DFT results

Q: What does r2SCAN+rVV10 give for Ge$_{5}$Te$_{6}$ (space group C2/m)?
A: The average Bader volume per Ge atom is 19.2 Å^3 and the average Bader volume per Te atom is 33.3 Å^3.